Calculated properties

formula	case	functional	remark	result
aqueous scission of the silicon–oxygen bond in SiF3-OSi(OSiH3)3 (a molecular model for SiO2) by HF in the presence of H3O⁺	associative route in 1 M pre-associated etchant with 3 extra explicit solvent waters, an alternative to the lowest-lying route located	r²SCAN-D4/SMD//B3LYP-D4	this method missed its lab check	largest free energy barrier at 25 °C measured from the reactants or any preceding minimum 46.5 kJ mol⁻¹
the aqueous cleavage of the Si-F bond of Si(OSiH3)(OH)2-F (a cluster model of fluorinated SiO2) by water (helped by HF)	3 further explicit waters, etchant at 1 mol/L, an alternative to the lowest path found, associative path	ωB97M-V/SMD//B3LYP-D4	this method missed its lab check	largest free energy barrier at 25 °C measured from the reactants or any preceding minimum 80.8 kJ mol⁻¹
H3O⁺-assisted hydrolysis of SiF3–CH3 (a cluster mimicking low-k organosilica) at the Si–C bond in water	4 additional explicit waters, etchant concentration 1 mol/L, associative mechanism, alternative to the lowest-energy path located	r²SCAN-D4/SMD//B3LYP-D4	this method missed its lab check; probably too high, as the hydronium must stay beside the bond	largest free energy barrier at 25 °C measured from the reactants or any preceding minimum 155.7 kJ mol⁻¹
OH⁻ attack on a Si(OH)2F-OSi(OH)3 cluster representing SiO2 with Si–O bond rupture in aqueous medium	1 further explicit water, etchant at 1 mol/L, associative path	PBE0-D3(BJ)/SMD//B3LYP-D4	this method missed its lab check; with so few waters the separated reactants lie too high, so the etchant seems too reactive	largest free energy barrier at 25 °C measured from the reactants or any preceding minimum 45.9 kJ mol⁻¹; decadic logarithm of the Eyring–Polanyi rate per bond in s⁻¹ at 25 °C with etchant at 1 mol dm⁻³ 4.8
HF-assisted hydrolysis of the Si–F bond in Si(OH)2F-F in aqueous solution	3 extra explicit H2O, [etchant] = 1 M, associative pathway	ωB97M-V/SMD//B3LYP-D4	this method missed its lab check	largest free energy barrier at 25 °C measured from the reactants or any preceding minimum 57.2 kJ mol⁻¹; decadic logarithm of the Eyring–Polanyi rate per bond in s⁻¹ at 25 °C with etchant at 1 mol dm⁻³ 2.8; log k_2 (Eyring, per bond, k_2 in M⁻¹ s⁻¹, 25 °C, infinite dilution) 2.8
NH3-induced splitting of the Si–N bond in a water-solvated silicon nitride cluster (Si(NHSiH3)2(OH)-NHSiH3)	3 extra explicit H2O, [etchant] = 1 M, associative pathway	ωB97M-V/C-PCM//B3LYP-D4	this method missed its lab check; ωB97M-V's Si-N barriers are far below those from measured etch rates	largest free energy barrier at 25 °C measured from the reactants or any preceding minimum 104.0 kJ mol⁻¹; decadic logarithm of the Eyring–Polanyi rate per bond in s⁻¹ at 25 °C with etchant at 1 mol dm⁻³ -5.4
splitting of Si(OH)F2-OSiH3 (SiO2 model cluster) at the Si–O bond by H2O2 (its O–O bond remaining unbroken) under aqueous conditions	3 additional explicit waters, etchant concentration 1 mol/L, associative mechanism, alternative to the lowest-energy path located	PBE0-D3(BJ)/SMD//B3LYP-D4	this method missed its lab check	largest free energy barrier at 25 °C measured from the reactants or any preceding minimum 72.8 kJ mol⁻¹
Ge–Si bond cleavage in GeH2(SiH3)-SiH3 (a cluster model of SiGe) by F⁻ in aqueous solution	direct mechanism with no adduct intermediate, 3 additional explicit waters, etchant concentration 1 mol/L	LC-ωPBE-D3(BJ)/SMD//B3LYP-D4	this method missed its lab check; ωB97M-V's barriers for Ge and SiGe are far above those from measured etch rates	largest free energy barrier at 25 °C measured from the reactants or any preceding minimum 187.6 kJ mol⁻¹; decadic logarithm of the Eyring–Polanyi rate per bond in s⁻¹ at 25 °C with etchant at 1 mol dm⁻³ -20.1
the aqueous cleavage of the Si-Si bond of SiH2(SiH3)-SiH3 (a cluster model of silicon) by F⁻ with NH4⁺	3 further explicit waters, etchant at 1 mol/L, its parts already together, associative path	r²SCAN-D4/SMD//B3LYP-D4	this method missed its lab check	largest free energy barrier at 25 °C measured from the reactants or any preceding minimum 107.9 kJ mol⁻¹; per-bond log10 TST rate (rate in s⁻¹) for 1 M preassociated etchant at T = 25 °C -6.1
aqueous cleavage of the B-O bond of B(OH)2-OSi(OH)3 (a cluster model of borosilicate glass) by NH2OH (by its O)	3 additional explicit waters, etchant concentration 1 mol/L, associative mechanism, alternative to the lowest-energy path located	PBE0-D3(BJ)/SMD//B3LYP-D4	this method missed its lab check	largest free energy barrier at 25 °C measured from the reactants or any preceding minimum 53.0 kJ mol⁻¹
oxidation by aqueous HO2⁻ of the Ge–Ge bond in germanium modeled as a GeH(GeH3)(OH)–GeH3 cluster	+3 explicit H₂O, c(etchant) = 1 mol/L, stepwise oxidation, alternative to the most favorable path found	r²SCAN-D4/SMD//B3LYP-D4	this method missed its lab check; rough, as a constrained structure stands in for a saddle; ωB97M-V's barriers for Ge and SiGe are far above those from measured etch rates	largest free energy barrier at 25 °C measured from the reactants or any preceding minimum 38.5 kJ mol⁻¹
aqueous scission of the silicon–oxygen bond in Si(OSiH3)(OH)2-OSiH3 (a molecular model for SiO2) by HF in the presence of H3O⁺	3 additional explicit water molecules, 1 M preassociated etchant, associative pathway	LC-ωPBE-D3(BJ)/SMD//B3LYP-D4	this method missed its lab check	largest free energy barrier at 25 °C measured from the reactants or any preceding minimum 72.7 kJ mol⁻¹; per-bond log10 TST rate (rate in s⁻¹) for 1 M preassociated etchant at T = 25 °C 0.1
aqueous reaction Si(OH)F2-CH3 + H2O (Si–C cleavage, low-k organosilicate cluster model)	pure water, 3 explicit water molecules added, associative alternative to the lowest pathway identified	LC-ωPBE-D3(BJ)/SMD//B3LYP-D4	this method missed its lab check	largest free energy barrier at 25 °C measured from the reactants or any preceding minimum 163.0 kJ mol⁻¹
the aqueous cleavage of the B-O bond of [B(OH)3-OSiH3]⁻ (a cluster model of borosilicate glass) by water	3 further explicit waters, in pure water, dissociative path	ωB97M-V/SMD//B3LYP-D4	this method missed its lab check	largest free energy barrier at 25 °C measured from the reactants or any preceding minimum 41.7 kJ mol⁻¹; log10 of the reaction rate per bond in 1/s from the Eyring equation for pure water at 25 °C 5.5
Si-Si bond cleavage in Si(SiH3)2(OH)-SiH3 (a cluster model of silicon) by HF2⁻ in aqueous solution	3 additional explicit waters, etchant concentration 1 mol/L, associative mechanism, alternative to the lowest-energy path located	DLPNO-CCSD(T)/CBS//B3LYP-D4 plus ωB97M-V/SMD solvation	this method missed its lab check	largest free energy barrier at 25 °C measured from the reactants or any preceding minimum 84.5 kJ mol⁻¹
aqueous cleavage of the Si-N bond of Si(NH2)3-NH2 (a cluster model of silicon nitride) by water (helped by acetic acid)	3 extra explicit H2O, [etchant] = 1 M, associative pathway	ωB97M-V/C-PCM//B3LYP-D4	this method missed its lab check; ωB97M-V's Si-N barriers are far below those from measured etch rates	largest free energy barrier at 25 °C measured from the reactants or any preceding minimum 36.6 kJ mol⁻¹; decadic logarithm of the Eyring–Polanyi rate per bond in s⁻¹ at 25 °C with etchant at 1 mol dm⁻³ 6.4
Ta-O bond breaking by HF(aq) in Ta2O5 modeled as a TaO(OH)2-OTaO(OH)2 cluster	microsolvated by 3 additional H2O, etchant at 1 M, associative route (new group binds the metal first), not the lowest identified	LC-ωPBE-D3(BJ)/SMD//B3LYP-D4	this method missed its lab check; the metal has fewer neighbors than in many solids, so may react far more easily than its film; the metal may hold too few waters; ωB97M-V's barriers on metals are below measured ones; forms with a further bridge, which can be much lower, were left out	largest free energy barrier at 25 °C measured from the reactants or any preceding minimum 99.1 kJ mol⁻¹
aqueous cleavage of the Si-H bond of Si(BH3⁻)(SiH3)(OH)-H (a cluster model of silicon with boron) by water	+3 explicit H2O, pure H2O, direct, no adduct	ωB97M-V/C-PCM//B3LYP-D4	this method missed its lab check	largest free energy barrier at 25 °C measured from the reactants or any preceding minimum 152.9 kJ mol⁻¹; log10 of the reaction rate per bond in 1/s from the Eyring equation for pure water at 25 °C -14.0
the aqueous cleavage of the Si-O bond of Si(OH)2-O in the ring Si(OH)2O(SiH2O)2 (a cluster model of strained SiO2) by HF	3 further explicit waters, etchant at 1 mol/L, associative path	r²SCAN-D4/SMD//B3LYP-D4	this method missed its lab check	largest free energy barrier at 25 °C measured from the reactants or any preceding minimum 45.5 kJ mol⁻¹; decadic logarithm of the Eyring–Polanyi rate per bond in s⁻¹ at 25 °C with etchant at 1 mol dm⁻³ 4.8
the aqueous cleavage of the Si-N bond of SiF3-NHSiH3 (a cluster model of silicon nitride) by F⁻	1 further explicit water, etchant at 1 mol/L, associative path	r²SCAN-D4/SMD//B3LYP-D4	this method missed its lab check; another path, with a much lower barrier, may be taken instead; with so few waters the separated reactants lie too high, so the etchant seems too reactive; ωB97M-V's Si-N barriers are far below those from measured etch rates	largest free energy barrier at 25 °C measured from the reactants or any preceding minimum 59.6 kJ mol⁻¹; decadic logarithm of the Eyring–Polanyi rate per bond in s⁻¹ at 25 °C with etchant at 1 mol dm⁻³ 2.4
Si–O bond-breaking reaction of the HF2⁻ anion with the titanium silicate cluster Si(OH)3-OTi(OH)3 in water	3 additional explicit waters, etchant concentration 1 mol/L, associative mechanism, alternative to the lowest-energy path located	ωB97M-V/SMD//B3LYP-D4	this method missed its lab check; the metal has fewer neighbors than in many solids, so may react far more easily than its film; the metal may hold too few waters; forms with a further bridge, which can be much lower, were left out	largest free energy barrier at 25 °C measured from the reactants or any preceding minimum 54.1 kJ mol⁻¹
Si-N bond-breaking reaction in wet etching of silicon nitride (modeled as a Si(NH2)3-NH2 cluster) by aqueous OH⁻ with N(CH3)4⁺	3 additional explicit water molecules, 1 M preassociated etchant, associative pathway	PBE0-D3(BJ)/SMD//B3LYP-D4	this method missed its lab check; ωB97M-V's Si-N barriers are far below those from measured etch rates	largest free energy barrier at 25 °C measured from the reactants or any preceding minimum 68.1 kJ mol⁻¹; per-bond log10 TST rate (rate in s⁻¹) for 1 M preassociated etchant at T = 25 °C 0.9
the aqueous cleavage of the Si-N bond of Si(OH)3-NH2 (a cluster model of silicon nitride) by F⁻ with NH4⁺	3 further explicit waters, etchant at 1 mol/L, its parts already together, an alternative to the lowest path found, associative path	ωB97M-V/C-PCM//B3LYP-D4	this method missed its lab check; ωB97M-V's Si-N barriers are far below those from measured etch rates	largest free energy barrier at 25 °C measured from the reactants or any preceding minimum 49.6 kJ mol⁻¹
aqueous cleavage of the Si-Si bond of Si(BH3⁻)(SiH3)(OH)-SiH3 (a cluster model of silicon with boron) by HF	direct mechanism with no adduct intermediate, 3 additional explicit waters, etchant concentration 1 mol/L	ωB97M-V/C-PCM//B3LYP-D4	this method missed its lab check	largest free energy barrier at 25 °C measured from the reactants or any preceding minimum 103.6 kJ mol⁻¹; decadic logarithm of the Eyring–Polanyi rate per bond in s⁻¹ at 25 °C with etchant at 1 mol dm⁻³ -5.4
aqueous cleavage of the Si-O bond of Si(OH)2-O in the ring Si(OH)2O(Si(OH)2O) (a cluster model of strained SiO2) by OH⁻	3 extra explicit H2O, [etchant] = 1 M, associative pathway	r²SCAN-D4/SMD//B3LYP-D4	this method missed its lab check	largest free energy barrier at 25 °C measured from the reactants or any preceding minimum 35.8 kJ mol⁻¹; decadic logarithm of the Eyring–Polanyi rate per bond in s⁻¹ at 25 °C with etchant at 1 mol dm⁻³ 6.5
the aqueous cleavage of the Si-Cl bond of Si(OSiH3)3-Cl (a cluster model of SiO2 with leftover Cl) by HF	3 further explicit waters, etchant at 1 mol/L, an alternative to the lowest path found, associative path	ωB97M-V/C-PCM//B3LYP-D4	this method missed its lab check	largest free energy barrier at 25 °C measured from the reactants or any preceding minimum 60.6 kJ mol⁻¹
Ge-Si bond breaking by HF(aq) in SiGe modeled as a Ge(SiH3)F2-SiH3 cluster	direct mechanism with no adduct intermediate, 3 additional explicit waters, etchant concentration 1 mol/L	r²SCAN-D4/SMD//B3LYP-D4	this method missed its lab check; ωB97M-V's barriers for Ge and SiGe are far above those from measured etch rates	largest free energy barrier at 25 °C measured from the reactants or any preceding minimum 151.1 kJ mol⁻¹; decadic logarithm of the Eyring–Polanyi rate per bond in s⁻¹ at 25 °C with etchant at 1 mol dm⁻³ -13.7
Si-N bond breaking by H2O (H3PO4-assisted, aqueous, Si3N4 cluster model Si(NHSiH3)3-NH2)	3 additional explicit waters, etchant concentration 1 mol/L, associative mechanism, alternative to the lowest-energy path located	PBE0-D3(BJ)/SMD//B3LYP-D4	this method missed its lab check; ωB97M-V's Si-N barriers are far below those from measured etch rates	largest free energy barrier at 25 °C measured from the reactants or any preceding minimum 62.7 kJ mol⁻¹
Si–Si bond oxidation in SiH2(SiH3)-SiH3 (Si cluster model) by aqueous HO2⁻	3 extra explicit H2O, [etchant] = 1 M, multistep oxidation pathway	LC-ωPBE-D3(BJ)/SMD//B3LYP-D4	this method missed its lab check	largest free energy barrier at 25 °C measured from the reactants or any preceding minimum 72.5 kJ mol⁻¹; decadic logarithm of the Eyring–Polanyi rate per bond in s⁻¹ at 25 °C with etchant at 1 mol dm⁻³ 0.1
aqueous oxidation of the Si-H bond of SiH(SiH3)2-H (a cluster model of silicon) by H2O2 with NH3	3 further explicit waters, etchant at 1 mol/L, its parts already together, an alternative to the lowest path found, one-step oxidation	ωB97M-V/C-PCM//B3LYP-D4	this method missed its lab check	largest free energy barrier at 25 °C measured from the reactants or any preceding minimum 123.3 kJ mol⁻¹
rupture of the Si–O bond of Si(OH)3-OSiH3 (a molecular model of SiO2) by F⁻-assisted water attack in aqueous medium	3 extra explicit H2O, [etchant] = 1 M, associative pathway	PBE0-D3(BJ)/SMD//B3LYP-D4	this method missed its lab check	largest free energy barrier at 25 °C measured from the reactants or any preceding minimum 70.9 kJ mol⁻¹; decadic logarithm of the Eyring–Polanyi rate per bond in s⁻¹ at 25 °C with etchant at 1 mol dm⁻³ 0.4
rupture of the Si–N linkage of Si(NH2)2F-NHSiH3, a molecular model of silicon nitride, by HF together with acetic acid in aqueous medium	3 additional explicit water molecules, 1 M preassociated etchant, associative pathway	LC-ωPBE-D3(BJ)/SMD//B3LYP-D4	this method missed its lab check; probably overstates the barrier, as another protonated group would leave first; ωB97M-V's Si-N barriers are far below those from measured etch rates	activation free energy at 25 °C (largest rise from the reactants or any earlier minimum, on or off the pathway) 53.2 kJ mol⁻¹; per-bond log10 TST rate (rate in s⁻¹) for 1 M preassociated etchant at T = 25 °C 3.5